Computed values

According to PBEsol, a substitutional F impurity at the O site in La$_{4}$MnOS$_{6}$ (P6$_{3}$mc) (1 out of 4) (remark: not the ground state) has a ΔE$_{sub}$ of 0.32 eV. At the r2SCAN level, a substitutional Al impurity at the Sn site (9-fold site) in Y$_{3}$NiSn$_{5}$ (P31m) (1 out of 15) shows an electronic density of states near the Fermi level (within about 0.4 eV) of 0.553 states/eV per atom. According to HISS, ordered InSe$_{0.5}$S$_{0.5}$ (Pmn2$_{1}$) has a conduction-band effective mass of 0.18 m₀. According to PBEsol, the (110) surface plane of Ag$_{3}$Cu$_{2}$ (P4/mmm) (8.0 Å slab) has a γ$_{surf}$ of 1.29 J m⁻². At the r2SCAN level, a neutral Ni self-interstitial in Ni$_{4}$Ag$_{3}$In$_{3}$ (P$\bar{3}$m1) (30 atoms/cell) shows a maximum host-atom displacement Δr$_{max}$ of 0.188 Å. At the r2SCAN level, P substituting for N in Ba2IrAgN (P4/mmm) (1 in 6) shows an a-axis lattice constant of 5.869 Å, a c of 3.864 Å, an average of the 2 shortest interatomic distances from the doping site of 2.187 Å and a change in cell volume per atom of 4.711 %. At the SevenNet-0+D3(BJ) (machine-learned potential) level, a neutral Al-on-As antisite in ordered In$_{0.5}$Al$_{0.5}$As$_{0.5}$Sb$_{0.5}$ (P3m1) (36-atom supercell, referenced to the pure elements) shows a ΔE$_{f}$ of 1.69 eV. According to PBE0, a neutral As-on-B antisite in Al2BAs3 (I-4m2) (30-atom cell) (remark: doubtful) has a theoretical largest E$_{g}$ near the Fermi energy of 1.019 eV. At the r2SCAN level, the neutral Cu interstitial in Ra$_{2}$LaOsO$_{6}$ (Fm$\bar{3}$m) (30 atoms/cell) (remark: not the ground state) shows a net μ$_{spin}$ per cell of 8 μ_B and a largest local spin magnetic moment μ$_{spin}$ of 1.542 μ_B. At the PBEsol level, a neutral Co-on-Ti antisite in Ti$_{2}$CrCoPt$_{2}$Al$_{2}$ (P$\bar{4}$m2) (32 atoms/cell) shows a mean outward NN displacement Δr around the defect of -0.043 Å and a maximum host-atom displacement Δr$_{max}$ of 0.110 Å. According to HISS, the (100) surface plane of RaBe$_{2}$P$_{2}$ (I4/mmm) (7.5 Å slab) has a theoretical minimum vertical band gap of 1.125 eV. At the optB88-vdW level, the neutral Li interstitial in ordered Mg$_{0.4}$Cd$_{0.6}$Se$_{0.4}$Te$_{0.6}$ (Cm) (30-atom supercell, referenced to the pure elements) (remark: doubtful: it includes the strain energy of another functional's geometry) shows a ΔE$_{f}$ of 0.08 eV. At the r2SCAN level, the (110) surface plane of ScNiSn (F$\bar{4}$3m) (6.5 Å slab) shows a ⟨d$_{NN}$⟩ of 2.539 Å, a film thickness (nucleus to nucleus) of 4.359 Å and a shortest interatomic distance d$_{min}$ of 2.496 Å. According to HISS, a nanosheet of Ga$_{2}$Te$_{5}$ (Cmc2$_{1}$) (2 monolayers) (remark: doubtful) has an E$_{vac}$ − E$_{CBM}$ of 3.82 eV. According to PBEsol, TiVWMn (F$\bar{4}$3m) has a mean atomic volume of 13.5 Å3/atom. According to PBEsol, a substitutional Cl impurity at the O site in Ba$_{2}$UNiO$_{6}$ (Fm$\bar{3}$m) (1 out of 18) has an average of the 2 shortest interatomic distances from the doping site of 2.421 Å and a change in cell volume per atom of 4.111 %. At the SG4 level, the (10$\bar{1}$0) surface plane of Ca$_{2}$PbBr$_{6}$ (P$\bar{3}$1m) (18.9 Å slab) shows an E$_{vac}$ − E$_{CBM}$ of 2.63 eV. According to SCAN+rVV10, the (001) surface plane of CaMg$_{4}$Pd$_{2}$ (P4$_{2}$/mnm) (4.4 Å slab) has a work function Φ of 3.45 eV. At the r2SCAN+rVV10 level, a substitutional Pd impurity at the Fe site in awaruite (Ni$_{3}$Fe) (1 out of 8) shows an electronic density of states near the Fermi level (within about 0.4 eV) of 0.639 states/eV per atom, a spin polarisation near the Fermi level of -60.42 %, a net μ$_{spin}$ per cell of 39.2 μ_B and a largest local spin magnetic moment μ$_{spin}$ of 3.211 μ_B. According to r2SCAN, La$_{6}$As$_{2}$SbP$_{3}$ (C2/m) has a theoretical density of 5.586 g cm⁻³, a ⟨d$_{NN}$⟩ of 3.044 Å, an a-axis lattice constant of 19.09 Å, a b-axis length of 4.372 Å, a c of 8.772 Å and a conventional unit cell angle β of 103.4 °. At the PBEsol level, Cu substituting for Co in V6RuCo (Pm-3) (1 in 4) shows an electronic density of states near the Fermi level (within about 0.4 eV) of 0.940 states/eV per atom. According to HISS, the (10$\bar{1}$0) surface plane of CoNiW$_{2}$P$_{4}$ (P$\bar{3}$m1) (8.6 Å slab) (remark: doubtful: it includes the strain energy of another functional's geometry) has a γ$_{surf}$ of 2.34 J m⁻². According to PET-OMat-S+D3(BJ) (machine-learned potential), MnC4N6 (manganese dicyanamide) (P4_2/mnm) (remark: not the ground state) has a C11 of 11.03 GPa, a C12 of 35.29 GPa, a C13 of 45.28 GPa, a C33 of 171.9 GPa and a C44 of 5.39 GPa. At the HSE06 level, the (10$\bar{1}$0) surface plane of Cu$_{2}$Al (P$\bar{3}$m1) (10.7 Å slab) (remark: doubtful: it includes the strain energy of another functional's geometry) shows a γ$_{surf}$ of 1.69 J m⁻².